{"compound": "gaseous tBuSH", "system": "name: tert-butanethiol", "method": "G0W0@ωB97X-D3(BJ)//ωB97X-D3(BJ)", "IE of occupied level 7, numbered from the top with degenerate levels merged [eV]": 15.5, "IE of occupied level 8, numbered from the top with degenerate levels merged [eV]": 16.0, "IE of occupied level 9, numbered from the top with degenerate levels merged [eV]": 18.2}